First-principles data

crystal; space group; system; method; remark; result
α-cristobalite SiO2(101) with 4.9 single silanols per nm²; -; "Cl atom (in Cl3HMoS; bonded to Mo; one of 3 alike) of the adsorbed product of the step O-MoCl4* + H2S → O-MoCl3(SH)* + HCl (earlier: MoCl5 binds at O-H and loses Cl as HCl), coverage 0.61 per nm²"; PBEsol ΔSCF on r2SCAN+rVV10 geometries; "its lab check passed, but had no case like this; the product may have lower forms"; core-level Cl 2p3/2 binding energy (from the vacuum level of the adsorbate-free surface, calibrated to one measured line) 204.86 eV
free-standing (100) film of 2 cation layers cut from body-centred tetragonal (P42/mnm) GaN; -; indexed with a = 5.5 Å, b = 5.5 Å, c = 3.2 Å, no adsorbates; HSE06 on r2SCAN+rVV10 geometries; not checked against measurements; "surface energy (mean of both faces) 1.04 J/m²; energy relative to the bulk wurtzite (P63mc) phase 670.6 meV per cation; energy of the crystal that it was cut from relative to the bulk wurtzite (P63mc) phase 103.4 meV per cation; magnitude of the difference between its faces' vacuum levels 0.00 eV"
amorphous InGaZnO4 of low density (5.24 g/cm³); -; "Zn atom (bonded to 4 O; 2.85 Å from the defect) at interstitial H (charge +1; as a hydroxyl; nearest metals Ga at 2.4 Å, Ga at 2.5 Å, Zn at 2.9 Å, Zn at 3.1 Å and Ga at 3.2 Å)"; HSE06 on r2SCAN geometries; "such values missed their lab check; a learned potential made the glass"; quadrupole coupling C_Q of ⁶⁷Zn 21.5 MHz
gaseous TaF5(thf)⁺; -; doublet, in loosely held pieces, cation of: pentafluoro(tetrahydrofuran)tantalum; ωB97X-D3(BJ); -; zero-point energy 3.450 eV
amorphous SiBCN network in which 8% of the atoms are hydrogen (simulation cell Si28B24N54C8H10); -; reaction Si-N + H2 → Si-H + H-N of one molecule with one Si-N bond, one site chosen for a low TS energy: bond length 1.86 Å, Si under attack bound to 3 N and 1 C, departing N bound to 3 Si at 107° and 119° from the bond; r2SCAN on r2SCAN+rVV10 geometries; "barely checked against measurements; the glass is a bond-switching model; this glass's gap and easiest reactions may be those of defects; probably about 0.2 eV too low, to judge by coupled cluster on molecules"; "transition-state energy (relative to the free gas and the empty glass) 1.07 eV; activation barrier (from the molecule's lowest state beside the bond) 0.97 eV"
isolated Mo adatom on W(110) with 25% Sn in the top layer; -; -; transition-state theory on RPBE with r2SCAN+rVV10's prefactor; "not checked against measurements; the added element's arrangement is assumed"; "rate per path of hopping in the easiest direction (25 °C) 5.4e-18 s⁻¹; rate per path of hopping in the easiest direction (100 °C) 5.4e-12 s⁻¹; rate per path of hopping in the easiest direction (250 °C) 3.8e-05 s⁻¹; rate per path of hopping in the easiest direction (400 °C) 0.23 s⁻¹"
amorphous gallium-zinc oxide (5:1 Ga:Zn); -; "O atom (bonded to 2 Ga and 1 Zn; 2.78 Å from the defect) at interstitial H (charge -1; as H on metal; nearest metals Ga at 1.5 Å, Ga at 2.0 Å, Ga at 3.2 Å, Zn at 3.3 Å and Ga at 3.6 Å)"; LAK on r2SCAN geometries; "such values missed their lab check; a learned potential made the glass; usually not the lowest form at this charge; includes a lasting rearrangement of the glass"; quadrupole coupling C_Q of ¹⁷O 4.59 MHz
α-aluminium oxide; No. 167; Ge–Si complex (Ge(Al)–Si(Al)), charge 0, atom: Si with 6 O at 1.82 Å, part of the defect; r2SCAN ΔSCF; "such values missed their lab check; the frozen core may make Si's shifts 10 to 20% too large"; "core-level Si 2p binding-energy shift (relative to Si on Al's site at charge +1) -0.64 eV; initial-state part of the Si 2p shift (relative to Si on Al's site at charge +1) -0.58 eV; final-state (screening) part of the Si 2p shift (relative to Si on Al's site at charge +1) -0.06 eV"
otherwise H-passivated Si(001)-2×1 surface; -; "reaction SiH2Cl* + H* → SiH2* + HCl(g) (elimination from an adsorbed fragment; the group's Cl leaves with the other site's H, and its Si atom bonds to that site) at neighbouring atoms of two dimers in one row (Ge-SiH2Cl and Ge-H), 2.36 nm² surface cell"; transition-state theory on HSE06-D3(BJ)//r2SCAN+rVV10; not checked against measurements; "log10 of the rate constant of crossing the barrier in s⁻¹ (from the start of the path, 400 °C) -6.7; log10 of the rate constant of crossing the barrier in s⁻¹ (from the start of the path, 600 °C) -2.1; log10 of the rate constant of crossing the barrier in s⁻¹ (from the start of the path, 800 °C) 0.8; log10 of the rate constant of crossing the barrier in s⁻¹ (from the start of the path, 1000 °C) 2.7"
gas-phase reaction SiH2Me2 + HF → SiHMe2F + H2; -; -; transition-state theory on r2SCAN-D4//PBE0-D3(BJ); "not checked against measurements; the barrier from the reactants' complex may be much higher"; "log10 of the rate per molecule in s⁻¹ under 100 Pa of the co-reactant (200 °C) -7.6; log10 of the rate per molecule in s⁻¹ under 100 Pa of the co-reactant (300 °C) -5.7; log10 of the rate per molecule in s⁻¹ under 100 Pa of the co-reactant (400 °C) -4.4"
non-crystalline In–Ga–Zn oxide with [In]:[Ga]:[Zn] = 3:1:2; -; "In atom (bonded to 5 O; to 4 O without the defect; 3.39 Å from the defect) at an O vacancy (charge +2; the missing O was bonded to 1 In, 1 Ga and 2 Zn; nearest metals Zn at 2.6 Å, Zn at 2.9 Å, Ga at 3.1 Å, In at 3.1 Å and In at 3.4 Å)"; LAK on r2SCAN geometries; "such values missed their lab check, which had only other elements; a learned potential made the glass; includes a lasting rearrangement of the glass"; quadrupole coupling C_Q of ¹¹⁵In 274 MHz
non-crystalline In–Ga–Zn oxide with [In]:[Ga]:[Zn] = 1:1:2; -; "Zn atom (neighbours O at 1.85, 1.92 and 2.02 Å; H at 1.65 Å; nearest metal Zn at 2.85 Å; 1.65 Å from the defect) at interstitial H (charge 0; as H on metal; nearest metals Zn at 1.6 Å, Zn at 2.1 Å, Zn at 2.8 Å, Zn at 3.2 Å and In at 3.3 Å)"; HSE06 on r2SCAN geometries; "a learned potential made the glass; the structure isn't a minimum in HSE06; the isotropic part lacks core polarization; this form is never the stable one in HSE06"; "isotropic ⁶⁷Zn hyperfine coupling -2.1 MHz; principal ⁶⁷Zn hyperfine value (smallest in size) -4.2 MHz; principal ⁶⁷Zn hyperfine value (middle in size) 24.3 MHz; principal ⁶⁷Zn hyperfine value (largest in size) -26.3 MHz"
reaction Me-amd* → CH3NC(CH3)NCH2* + H* on Rh(111); -; Me-amd: N,N'-dimethylacetamidinate; r2SCAN+rVV10//rev-vdW-DF2; "not checked against measurements; the slab's lower magnetic state isn't used"; reaction energy (each species adsorbed separately) -0.46 eV
gas-phase reaction CoCp(CO) + Si(CH3)(OSiH3)3 → Co(Si(OSiH3)3)(CH3)Cp(CO); -; "second reactant: a molecular model of a methyl; surface modeled: a low-k organosilicate"; PW6B95-D3(BJ)//ωB97X-D3(BJ); "not checked against measurements; a species has a lower, rearranged form; a species is a high-lying singlet, not what would really form"; reaction enthalpy at 298 K 13.1 kJ/mol
SiMe3Cl adsorbed on Si(111), with one Cl on each top Si atom; -; molecular adsorption, coverage 0.87 nm⁻²; r2SCAN+rVV10; -; "deformation energy of the surface 0.00 eV; deformation energy of the adsorbate 0.00 eV; interaction energy of the deformed adsorbate and surface -0.31 eV; nonlocal dispersion term of the adsorption energy -0.23 eV"
nickel disilicide; No. 225; As–vacancy complex (As(Si)–V(Si)), at the global minimum of its migration energy profile; RPBE; not checked against measurements; relaxation volume -4.6 Å³